First-principles data

cubic AlRu(100) surface (space group Pm3̄m), outer planes as cut: Al/Ru/Al/Ru at depths of 0.0/1.5/3.0/4.5 Å; RPBE//rev-vdW-DF2 (remark: not checked against measurements); work function 3.1 eV
cubic Al (space group Fm3̄m), decohesion at a (111) layer of interstitial fluorine atoms, fluorine sheet concentration 3.63/nm², equivalent to 1 in every 4 primitive planar cells, neutral supercell, split at an interlayer distance of 2.30 Å and then relaxed, F on the exposed face; r²SCAN; work function (of the face with F) 5.9 eV
cubic Rh(223) surface (space group Fm3̄m), unreconstructed (111) vicinal; r²SCAN+rVV10 on rescaled PBEsol geometries (remark: not checked against measurements; run without spin, though a magnetic state lies lower); work function 5.0 eV [expt.: Rh (Fm-3m): work function 4.98 eV (thermionic emission)]
cubic AlIr(210) surface (space group Pm3̄m), outer planes as cut: Ir/Al/Ir/Al at depths of 0.0/0.7/1.3/2.0 Å; optB88-vdW//rev-vdW-DF2 (remark: not checked against measurements); work function 4.8 eV